Calculated properties

La2CuSn6 (Amm2) by PET-OMAD-S (machine-learned potential) -> shear modulus (VRH average) 32.82 GPa, VRH-averaged elastic modulus E 83.22 GPa, Poisson's ratio (Voigt–Reuss–Hill average) 0.268, polycrystalline longitudinal sound velocity 3.732 km s⁻¹, isotropic aggregate VS 2.101 km s⁻¹, elastic Debye temperature θD 234.5 K
Ag3BrI2 (Imm2, orthorhombic) by LDA -> isotropic aggregate VS 0.843 km s⁻¹, elastic Debye temperature θD 91.00 K
AlMg2NaSeS3 (Cm, monoclinic), biaxial ε∥ = -2%, (010) plane by r2SCAN -> theoretical electronic band gap 3.80 eV
Cu2MgF8 (I422, tetragonal) by PET-MAD-S 1.6 (machine-learned potential) -> softest optical mode frequency at q = 0 (negative if unstable) 59.46 cm⁻¹
β-trisilicon tetranitride (P63/m, hexagonal), -0.8% uniaxial strain parallel to [0001] by r2SCAN+rVV10 -> directionally averaged hole effective mass (harmonic mean) 1.027 m_e, ΔE vs. the undeformed cell 1.091 meV/atom, uniaxial normal stress (compression negative) -4.240 GPa
Sr4As2ClBr (P1, triclinic) by CAM-B3LYP -> theoretical electronic band gap 4.58 eV
PtCr (P4/mmm, tetragonal) by LDA (remark: doubtful: it includes the strain energy of another functional's geometry) -> E_form -0.16 eV atom⁻¹
PtGeO (Pca21, orthorhombic) by HSE06 -> theoretical electronic band gap 1.84 eV